Calculations on a (110) slab of Heusler Ni2MnSn (Fm-3m, No. 225) (8.4 Å slab) with PBEsol yield a near-Fermi-level density of states (DOS, window half-width ≈ 0.2 eV) of 0.626 states/eV per atom, a spin polarization P close to the Fermi level of -31.24 % and a maximum site-projected spin moment of 3.783 Bohr magnetons.
With r2SCAN, we obtain for a (001) slab of lautite (CuAsS) (5.4 Å slab) a near-Fermi-level density of states (DOS, window half-width ≈ 0.2 eV) of 0.283 states/eV per atom.
With PBEsol, we obtain for a (10-10) slab of NiAs-type chromium(II) telluride (7.1 Å slab) (remark: doubtful) a near-Fermi-level density of states (DOS, window half-width ≈ 0.2 eV) of 0.293 states/eV per atom and a spin polarization P close to the Fermi level of 86.51 %.
With PBEsol, we obtain for Al2Cu (P-3m1, No. 164) a near-Fermi-level density of states (DOS, window half-width ≈ 0.2 eV) of 0.245 states/eV per atom and a mean Fermi velocity ⟨vF⟩ of 10.07 10⁵ m/s.
Calculations on a (100) slab of Pd2GeSi (Pmma, No. 51) (9.8 Å slab) with PBE yield a near-Fermi-level density of states (DOS, window half-width ≈ 0.2 eV) of 0.244 states/eV per atom.
With PBE, we obtain for a (0001) slab of Li5Sn2 (R-3m, No. 166) (6.6 Å slab) a near-Fermi-level density of states (DOS, window half-width ≈ 0.2 eV) of 0.424 states/eV per atom.
With MS2, we obtain for a (100) slab of LaRhGe3 (I4mm, No. 107) (8.8 Å slab) a near-Fermi-level density of states (DOS, window half-width ≈ 0.2 eV) of 0.484 states/eV per atom.
Calculations on a (111) slab of L12 VPt3 (13.6 Å slab) with PBEsol yield a near-Fermi-level density of states (DOS, window half-width ≈ 0.2 eV) of 1.200 states/eV per atom, a spin polarization P close to the Fermi level of 64.08 % and a maximum site-projected spin moment of 1.402 Bohr magnetons.
Calculations on a (110) slab of Hf4ZrC5 (C2/m, No. 12) (6.2 Å slab) with PBEsol yield a near-Fermi-level density of states (DOS, window half-width ≈ 0.2 eV) of 0.264 states/eV per atom.
With RPBE, we obtain for rocksalt tantalum(IV) carbide (Fm-3m, No. 225) a near-Fermi-level density of states (DOS, window half-width ≈ 0.2 eV) of 0.325 states/eV per atom and a mean Fermi velocity ⟨vF⟩ of 9.362 10⁵ m/s.
Calculations on a (110) slab of Pt2Mo-type VNi2 (10.2 Å slab) with PBEsol yield a near-Fermi-level density of states (DOS, window half-width ≈ 0.2 eV) of 0.917 states/eV per atom.
Calculations on a film with its surfaces parallel to the (110) planes of CoFe (thickness ≈ 8 Å, Pt substituted for the outermost Fe) with PBE yield a near-Fermi-level density of states (DOS, window half-width ≈ 0.2 eV) of 1.017 states/eV per atom, a spin polarization P close to the Fermi level of -66.27 % and a maximum site-projected spin moment of 2.821 Bohr magnetons.